First-principles data

[AM05] SiSrY (P4/nmm, no. 129), cell parameters taken from SrYGa: electronic density of states near the Fermi level (within about 0.2 eV) = 0.967 states/eV per atom
[r2SCAN] H6PdPt (R-3, no. 148), +0.8% isotropic strain within the (10-10) plane: electronic density of states near the Fermi level (within about 0.2 eV) = 0.124 states/eV per atom, strain energy per atom = 0.240 meV/atom, average in-plane stress (tensile positive) = 0.616 GPa
[HSE06] Al2RhTi (I4/mmm, no. 139), at a pressure of 4.5 GPa: electronic density of states near the Fermi level (within about 0.2 eV) = 0.487 states/eV per atom, spin polarization near E_F = 81.67 %, largest atomic spin magnetic moment = 0.980 μB
[r²SCAN+D3(BJ)] Pt2Se6Ti (P-3m1, no. 164): electronic density of states near the Fermi level (within about 0.2 eV) = 0.189 states/eV per atom
[optB88-vdW] HfPdPtZn (F-43m, no. 216), cell parameters taken from MgHfPtPd: electronic density of states near the Fermi level (within about 0.2 eV) = 0.529 states/eV per atom, average Fermi velocity = 5.778 10⁵ m/s
[mBEEF] PtRu3 (Pm-3m, no. 221): electronic density of states near the Fermi level (within about 0.2 eV) = 0.902 states/eV per atom, average Fermi velocity = 6.446 10⁵ m/s
[optB88-vdW] CuNiSb2 (P-3m1, no. 164), -2% isotropic strain within the (11-20) plane: electronic density of states near the Fermi level (within about 0.2 eV) = 0.374 states/eV per atom, average Fermi velocity = 7.412 10⁵ m/s
[r2SCAN] Ag4Nb (I4/m, no. 87): electronic density of states near the Fermi level (within about 0.2 eV) = 0.927 states/eV per atom
[optB88-vdW] C5Ge2Sn (R3m, no. 160): electronic density of states near the Fermi level (within about 0.2 eV) = 0.101 states/eV per atom
[r2SCAN] Al4BiNP2 (P-4m2, no. 115): electronic density of states near the Fermi level (within about 0.2 eV) = 0.072 states/eV per atom
[r2SCAN] Ag4CuPd (Pmmm, no. 47) (remark: doubtful): electronic density of states near the Fermi level (within about 0.2 eV) = 0.243 states/eV per atom
[LDA] AuPd4 (I4/mmm, no. 139): electronic density of states near the Fermi level (within about 0.2 eV) = 1.275 states/eV per atom